| compound | system | theory | length of the Ni-C bond being cleaved [Å] | Mayer bond order of the breaking Ni–C bond | length of the H-O bond being cleaved [Å] | Mayer bond order of the breaking H–O bond | forming Ni–O bond length [Å] | forming-bond Ni-O Mayer BO |
|---|---|---|---|---|---|---|---|---|
| the transition state of the gas-phase protolysis Ni(EtCp)2 + CH3OH → Ni(CH3O)(EtCp) + EtCpH | triplet path; EtCpH: 1-ethylcyclopentadiene | ωB97X-D3(BJ) | 2.30 | 0.64 | 1.39 | 0.26 | 1.92 | 0.56 |